Q: What does rev-vdW-DF2//r2SCAN+rVV10 give for the reaction CoCl2(NH3)* + 2 H* (on O) → Co vacancy holding 2 H + CoCl2(NH3)(g) at a top Co atom (originally bonded to 5 O) on bare CoO(100) (1.42 nm² cell) (remark: not checked against measurements; a structure isn't fully relaxed; its electronic state is in doubt)?
A: The desorption energy of the etch product is 2.49 eV.

Q: What does RPBE//r2SCAN+rVV10 give for the reaction Li(tfac)* → Li vacancy + Li(tfac)(g) (tfac = trifluoroacetylacetonate) at a top Li atom (originally bonded to 5 F) on LiF(100) (1.18 nm² cell) (remark: not checked against measurements)?
A: The desorption energy of the etch product is 1.19 eV.

Task: estimate the ωB97M-V//r2SCAN+rVV10 result for the reaction Hf(NMe2)3* + F* → Hf vacancy + HfF(NMe2)3(g) at a top Hf atom (originally bonded to 6 F) on amorphous HfOF$_{2}$ (1.39 nm² slab cell) (remark: not checked against measurements; one site of one small amorphous model).
Answer: desorption energy of the etch product 4.10 eV

Task: estimate the r2SCAN+rVV10 result for the reaction Al(SCH3)2* + F* → Al vacancy + AlF(SCH3)2(g) at a top Al atom (originally bonded to 3 O and 3 F) on fluorinated α-Al$_{2}$O$_{3}$(0001) with 15.3 F/nm² (1.37 nm² slab cell) (remark: not checked against measurements; a state may be metastable).
Answer: desorption energy of the etch product 2.65 eV

Task: estimate the ωB97M-V//r2SCAN+rVV10 result for the reaction Cd(Me2amd)* + F* → Cd vacancy + CdF(Me2amd)(g) (Me2amd = N,N'-dimethylacetamidinate) at a top Cd atom (originally bonded to 7 F) on (111)-oriented CdF$_{2}$ surface (1.50 nm² slab cell) (remark: not checked against measurements; a state may be metastable).
Answer: desorption energy of the etch product 4.38 eV

Q: What does ωB97M-V//r2SCAN+rVV10 give for the reaction Ga(NH2)3* → Ga vacancy + Ga(NH2)3(g) at a top Ga atom (originally bonded to 3 F and 2 O) on fluorinated β-Ga2O3(010), with 11.6 F per nm² (1.37 nm² cell) (remark: not checked against measurements; a state may be metastable; the surface is metastable, as it has a lower form)?
A: The desorption energy of the etch product is 6.29 eV.

Q: What does r2SCAN+rVV10 give for the reaction NiH2* → NiH2(g) at the added Ni atom (originally bonded to 4 Cl) on NiCl2(10-14) with one added NiCl2 unit (1.44 nm² cell) (remark: not checked against measurements; a state may be metastable; another spin state is close in energy)?
A: The desorption energy of the etch product is 2.32 eV.

Task: estimate the ωB97M-V//r2SCAN+rVV10 result for the reaction In(tfac)3* → In vacancy + In(tfac)3(g) (tfac = trifluoroacetylacetonate) at a top In atom (originally bonded to 6 F) on InF3(01-12) (1.17 nm² cell) (remark: not checked against measurements; a state may be metastable; crowded by its periodic images).
Answer: desorption energy of the etch product 2.71 eV

Task: estimate the RPBE//r2SCAN+rVV10 result for the reaction Mn(OH)* + Cl* → Mn vacancy + MnCl(OH)(g) at a top Mn atom (originally bonded to 5 Cl) on (10$\bar{1}$4)-oriented MnCl$_{2}$ surface (1.58 nm² slab cell) (remark: not checked against measurements).
Answer: desorption energy of the etch product 1.55 eV

Q: What does RPBE//r2SCAN+rVV10 give for the reaction Al(N2H4)* + 3 F* → AlF3(N2H4)(g) at the added Al atom (originally bonded to 5 F) on α-AlF$_{3}$(01$\bar{1}$2) plus one AlF$_{3}$ unit (1.92 nm² slab cell) (remark: not checked against measurements; a state may be metastable)?
A: The desorption energy of the etch product is 1.51 eV.

Q: What does RPBE//r2SCAN+rVV10 give for the reaction Ca(py)* + 2 F* → Ca vacancy + CaF2(py)(g) (py = pyridine) at a top Ca atom (originally bonded to 7 F) on (111)-oriented CaF$_{2}$ surface (1.52 nm² slab cell) (remark: not checked against measurements)?
A: The desorption energy of the etch product is 4.01 eV.

Task: estimate the rev-vdW-DF2//r2SCAN+rVV10 result for the reaction Sn(PEt3)* + 4 F* → Sn vacancy + SnF4(PEt3)(g) at a top Sn atom (originally bonded to 6 F) on (001)-oriented SnF$_{4}$ surface (1.65 nm² slab cell) (remark: not checked against measurements; a state may be metastable).
Answer: desorption energy of the etch product 4.51 eV

Task: estimate the ωB97M-V//r2SCAN+rVV10 result for the reaction Zr(OH)3* + F* → Zr vacancy + ZrF(OH)3(g) at a top Zr atom (originally bonded to 6 F; already out on the surface, 6.4 Å from its lattice site) on fluorinated monoclinic ZrO2(-111), with 18.0 F per nm² (in a rebuilt form of the surface, 1.33 nm² cell) (remark: not checked against measurements; a state may be metastable; includes a rearrangement of the surface; the surface has many rebuilt forms, and lower ones may exist; the surface is metastable, as it has a lower form).
Answer: desorption energy of the etch product 3.61 eV

Task: estimate the ωB97M-V//r2SCAN+rVV10 result for the reaction Co(N2H4)* + 2 Cl* → Co vacancy + CoCl2(N2H4)(g) at a top Co atom (originally bonded to 5 Cl) on (10$\bar{1}$4)-oriented CoCl$_{2}$ surface (1.49 nm² slab cell) (remark: not checked against measurements).
Answer: desorption energy of the etch product 3.06 eV

Task: estimate the RPBE//r2SCAN+rVV10 result for the reaction Co(acac)* + F* → Co vacancy + CoF(acac)(g) at a top Co atom (originally bonded to 5 F) on (110)-oriented CoF$_{2}$ surface (1.25 nm² slab cell) (remark: not checked against measurements; its electronic state is in doubt).
Answer: desorption energy of the etch product 1.09 eV

Task: estimate the HSE06-D3(BJ)//r2SCAN+rVV10 result for the reaction Fe(hfac)3* → Fe vacancy + Fe(hfac)3(g) at a top Fe atom (originally bonded to 5 F) on fivefold site of FeF$_{3}$(01$\bar{1}$2) (1.33 nm² slab cell) (remark: not checked against measurements; a state may be metastable; another spin state is close in energy; crowded by its periodic images).
Answer: desorption energy of the etch product 1.69 eV